## MoSeTe in Pm
PBE+D2 results
hole effective mass (harmonic mean over directions): 1.586 mₑ

## ScVAs2 in R-3m, rhombohedral, +1.6% (0001) biaxial strain
PET-OMat-S (machine-learned potential) results
cell volume per atom: 18.4 Å3/atom

## Fe5CoPtNi in P4/mmm, +1.6% uniaxial strain along [010], other dimensions held
PBE results
magnetic moment: 1.95 μ_B/atom

## baddeleyite-type HfO2
HSE06@PBE results
theoretical energy band gap: 5.83 eV
expt.: band gap = 6.0 eV (monoclinic, approximate)